First-principles data

## Zr₃Cu₄Si₂ (P6̄2m, #189), r2SCAN structure
PBEsol + Boltzmann transport with a constant mean free path results
remark: the same calculation in r2SCAN missed its lab check
nH(295 K) from the magnitude of the mean Hall coefficient: 0.812 ×10²² cm⁻³
Hall mobility per nanometre of carrier mean free path (T = 295 K): 2.39 cm²/(V s)

## Y₃Zn₁₁ (Immm, #71), r2SCAN structure, axes a < b < c
HSE06 + Boltzmann transport with a constant mean free path results
remark: the same calculation in r2SCAN missed its lab check
nH(295 K) from the magnitude of the mean Hall coefficient: 2.89 ×10²² cm⁻³
Hall mobility per nanometre of carrier mean free path (T = 295 K): 1.34 cm²/(V s)

## IrIn₃ (Pnma, #62), r2SCAN structure, axes c < a < b
HSE06 + Boltzmann transport with a constant mean free path results
remark: the same calculation in r2SCAN missed its lab check
nH(295 K) from the magnitude of the mean Hall coefficient: 2.97 ×10²² cm⁻³
Hall mobility per nanometre of carrier mean free path (T = 295 K): 0.946 cm²/(V s)

## LuPb₃ (Pm3̄m, #221), r2SCAN structure
r²SCAN with spin–orbit coupling + Boltzmann transport with a constant mean free path results
remark: the same calculation in r2SCAN missed its lab check
nH(295 K) from the magnitude of the mean Hall coefficient: 0.683 ×10²² cm⁻³
Hall mobility per nanometre of carrier mean free path (T = 295 K): 6.49 cm²/(V s)

## Zr2Cd (I4/mmm), r2SCAN structure
HSE06 + Boltzmann transport with a constant mean free path results
remark: the same calculation in r2SCAN missed its lab check
nH(295 K) from the magnitude of the mean Hall coefficient: 1.76 ×10²² cm⁻³
Hall mobility per nanometre of carrier mean free path (T = 295 K): 2.40 cm²/(V s)

## Hf₄CuSi₄ (C2/m, #12), r2SCAN structure, axes b < c < a
PBEsol + Boltzmann transport with a constant mean free path results
remark: the same calculation in r2SCAN missed its lab check
nH(295 K) from the magnitude of the mean Hall coefficient: 0.964 ×10²² cm⁻³
Hall mobility per nanometre of carrier mean free path (T = 295 K): 3.05 cm²/(V s)

## Li (Im-3m), r2SCAN structure
LAK + Boltzmann transport with a constant mean free path results
remark: the same calculation in r2SCAN missed its lab check
nH(295 K) from the magnitude of the mean Hall coefficient: 4.76 ×10²² cm⁻³
Hall mobility per nanometre of carrier mean free path (T = 295 K): 1.36 cm²/(V s)

## SrNbO3 (Pnma), r2SCAN structure, axes a < c < b
PBEsol + Boltzmann transport with a constant mean free path results
remark: the same calculation in r2SCAN missed its lab check
nH(295 K) from the magnitude of the mean Hall coefficient: 2.02 ×10²² cm⁻³
Hall mobility per nanometre of carrier mean free path (T = 295 K): 2.08 cm²/(V s)

## Nb₂Be₁₇ (R3̄m, #166), r2SCAN structure
HSE06 + Boltzmann transport with a constant mean free path results
remark: the same calculation in r2SCAN missed its lab check
nH(295 K) from the magnitude of the mean Hall coefficient: 2.08 ×10²² cm⁻³
Hall mobility per nanometre of carrier mean free path (T = 295 K): 1.97 cm²/(V s)

## La3Os (Pnma), r2SCAN structure, axes c < a < b
r²SCAN + Boltzmann transport with a constant mean free path results
remark: this method missed its lab check; the bands' parts of the mean Hall coefficient nearly cancel, so unequal scattering could change even its sign
nH(295 K) from the magnitude of the mean Hall coefficient: 1.11 ×10²² cm⁻³
Hall mobility per nanometre of carrier mean free path (T = 295 K): 1.69 cm²/(V s)

## GeNb₃S₆ (P6₃/mcm, #193), r2SCAN structure
r²SCAN + Boltzmann transport with a constant mean free path results
remark: this method missed its lab check; so anisotropic that a polycrystal's value can lie far from the mean
nH(295 K) from the magnitude of the mean Hall coefficient: 0.520 ×10²² cm⁻³
Hall mobility per nanometre of carrier mean free path (T = 295 K): 3.43 cm²/(V s)

## Ba₇Al₁₃ (P3̄m1, #164), r2SCAN structure
r²SCAN + Boltzmann transport with a constant mean free path results
remark: this method missed its lab check; so anisotropic that a polycrystal's value can lie far from the mean
nH(295 K) from the magnitude of the mean Hall coefficient: 0.994 ×10²² cm⁻³
Hall mobility per nanometre of carrier mean free path (T = 295 K): 1.94 cm²/(V s)

## tetragonal pentatungsten trisilicide, r2SCAN structure
PBEsol + Boltzmann transport with a constant mean free path results
remark: the same calculation in r2SCAN missed its lab check
nH(295 K) from the magnitude of the mean Hall coefficient: 1.89 ×10²² cm⁻³
Hall mobility per nanometre of carrier mean free path (T = 295 K): 2.16 cm²/(V s)

## Li2Ta3N5 (C2/m), r2SCAN structure, axes b < c < a
PBEsol + Boltzmann transport with a constant mean free path results
remark: the same calculation in r2SCAN missed its lab check; so anisotropic that a polycrystal's value can lie far from the mean
nH(295 K) from the magnitude of the mean Hall coefficient: 1.95 ×10²² cm⁻³
Hall mobility per nanometre of carrier mean free path (T = 295 K): 1.47 cm²/(V s)

## CsCl-type TiFe, r2SCAN structure
HSE06 + Boltzmann transport with a constant mean free path results
remark: the same calculation in r2SCAN missed its lab check
nH(295 K) from the magnitude of the mean Hall coefficient: 1.42 ×10²² cm⁻³
Hall mobility per nanometre of carrier mean free path (T = 295 K): 1.59 cm²/(V s)

## Ni13In9 (C2/m), r2SCAN structure, axes b < c < a
PBEsol + Boltzmann transport with a constant mean free path results
remark: the same calculation in r2SCAN missed its lab check
nH(295 K) from the magnitude of the mean Hall coefficient: 5.58 ×10²² cm⁻³
Hall mobility per nanometre of carrier mean free path (T = 295 K): 0.673 cm²/(V s)

## BaSb₂ (P2₁/m, #11), r2SCAN structure, axes b < a < c
PBEsol + Boltzmann transport with a constant mean free path results
remark: the same calculation in r2SCAN missed its lab check; without dispersion, so weakly bound layers or chains may lie too far apart
nH(295 K) from the magnitude of the mean Hall coefficient: 0.165 ×10²² cm⁻³
Hall mobility per nanometre of carrier mean free path (T = 295 K): 2.80 cm²/(V s)

## SrPtIn₂ (Cmcm, #63), r2SCAN structure, axes a < c < b
r²SCAN with spin–orbit coupling + Boltzmann transport with a constant mean free path results
remark: the same calculation in r2SCAN missed its lab check
nH(295 K) from the magnitude of the mean Hall coefficient: 3.46 ×10²² cm⁻³
Hall mobility per nanometre of carrier mean free path (T = 295 K): 0.884 cm²/(V s)

## YCuIn (P-62m), r2SCAN structure
r²SCAN + Boltzmann transport with a constant mean free path results
remark: this method missed its lab check; so anisotropic that a polycrystal's value can lie far from the mean
nH(295 K) from the magnitude of the mean Hall coefficient: 0.905 ×10²² cm⁻³
Hall mobility per nanometre of carrier mean free path (T = 295 K): 3.55 cm²/(V s)

## Lu₈Te (P6̄2m, #189), r2SCAN structure
r²SCAN with spin–orbit coupling + Boltzmann transport with a constant mean free path results
remark: the same calculation in r2SCAN missed its lab check; so anisotropic that a polycrystal's value can lie far from the mean
nH(295 K) from the magnitude of the mean Hall coefficient: 2.05 ×10²² cm⁻³
Hall mobility per nanometre of carrier mean free path (T = 295 K): 1.35 cm²/(V s)

## Ta₃AlC₂ (P6₃/mmc, #194), r2SCAN structure
r²SCAN + Boltzmann transport with a constant mean free path results
remark: this method missed its lab check; the bands' parts of the mean Hall coefficient nearly cancel, so unequal scattering could change even its sign
nH(295 K) from the magnitude of the mean Hall coefficient: 0.414 ×10²² cm⁻³
Hall mobility per nanometre of carrier mean free path (T = 295 K): 1.92 cm²/(V s)

## Zr₃O (R3̄c, #167), r2SCAN structure
r²SCAN + Boltzmann transport with a constant mean free path results
remark: this method missed its lab check; the bands' parts of the mean Hall coefficient nearly cancel, so unequal scattering could change even its sign; so anisotropic that a polycrystal's value can lie far from the mean
nH(295 K) from the magnitude of the mean Hall coefficient: 1.33 ×10²² cm⁻³
Hall mobility per nanometre of carrier mean free path (T = 295 K): 1.38 cm²/(V s)

## SrHg (Pm3̄m, #221), r2SCAN structure
r²SCAN + Boltzmann transport with a constant mean free path results
remark: this method missed its lab check; the bands' parts of the mean Hall coefficient nearly cancel, so unequal scattering could change even its sign
nH(295 K) from the magnitude of the mean Hall coefficient: 12.9 ×10²² cm⁻³
Hall mobility per nanometre of carrier mean free path (T = 295 K): 0.356 cm²/(V s)

## β-NbPd₃ (Pmmn, #59), r2SCAN structure, axes c < a < b
r²SCAN with spin–orbit coupling + Boltzmann transport with a constant mean free path results
remark: the same calculation in r2SCAN missed its lab check; so anisotropic that a polycrystal's value can lie far from the mean
nH(295 K) from the magnitude of the mean Hall coefficient: 3.71 ×10²² cm⁻³
Hall mobility per nanometre of carrier mean free path (T = 295 K): 0.832 cm²/(V s)

## niobium triselenide (P2₁/m, #11), r2SCAN structure, axes b < a < c
LAK + Boltzmann transport with a constant mean free path results
remark: the same calculation in r2SCAN missed its lab check; without dispersion, so weakly bound layers or chains may lie too far apart; so anisotropic that a polycrystal's value can lie far from the mean; numerically unsure, as it hardly conducts in one direction
nH(295 K) from the magnitude of the mean Hall coefficient: 0.0997 ×10²² cm⁻³

## ThCr2Si2-type YIr₂Si₂, r2SCAN structure
HSE06 + Boltzmann transport with a constant mean free path results
remark: the same calculation in r2SCAN missed its lab check
nH(295 K) from the magnitude of the mean Hall coefficient: 2.13 ×10²² cm⁻³
Hall mobility per nanometre of carrier mean free path (T = 295 K): 1.63 cm²/(V s)

## Li₂ZnGe (P6₃/mmc, #194), r2SCAN structure
LAK + Boltzmann transport with a constant mean free path results
remark: the same calculation in r2SCAN missed its lab check; so anisotropic that a polycrystal's value can lie far from the mean
nH(295 K) from the magnitude of the mean Hall coefficient: 0.937 ×10²² cm⁻³
Hall mobility per nanometre of carrier mean free path (T = 295 K): 1.27 cm²/(V s)

## LuNiSn₄ (Cmmm, #65), r2SCAN structure, axes a < c < b
r²SCAN with spin–orbit coupling + Boltzmann transport with a constant mean free path results
remark: the same calculation in r2SCAN missed its lab check; so anisotropic that a polycrystal's value can lie far from the mean
nH(295 K) from the magnitude of the mean Hall coefficient: 2.48 ×10²² cm⁻³
Hall mobility per nanometre of carrier mean free path (T = 295 K): 1.19 cm²/(V s)

## Au₃Cd (Pm3̄m, #221), r2SCAN structure
r²SCAN + Boltzmann transport with a constant mean free path results
remark: this method missed its lab check
nH(295 K) from the magnitude of the mean Hall coefficient: 9.63 ×10²² cm⁻³
Hall mobility per nanometre of carrier mean free path (T = 295 K): 0.736 cm²/(V s)

## SrZn₂Ge₂ (I4/mmm, #139), r2SCAN structure
r²SCAN + Boltzmann transport with a constant mean free path results
remark: this method missed its lab check; the bands' parts of the mean Hall coefficient nearly cancel, so unequal scattering could change even its sign
nH(295 K) from the magnitude of the mean Hall coefficient: 1.57 ×10²² cm⁻³
Hall mobility per nanometre of carrier mean free path (T = 295 K): 1.32 cm²/(V s)

## hexagonal HfRuP, r2SCAN structure
LAK + Boltzmann transport with a constant mean free path results
remark: the same calculation in r2SCAN missed its lab check; so anisotropic that a polycrystal's value can lie far from the mean
nH(295 K) from the magnitude of the mean Hall coefficient: 0.927 ×10²² cm⁻³
Hall mobility per nanometre of carrier mean free path (T = 295 K): 4.16 cm²/(V s)

## LaRu₂Ge₂ (I4/mmm, #139), r2SCAN structure
r²SCAN + Boltzmann transport with a constant mean free path results
remark: this method missed its lab check; so anisotropic that a polycrystal's value can lie far from the mean
nH(295 K) from the magnitude of the mean Hall coefficient: 2.31 ×10²² cm⁻³
Hall mobility per nanometre of carrier mean free path (T = 295 K): 1.53 cm²/(V s)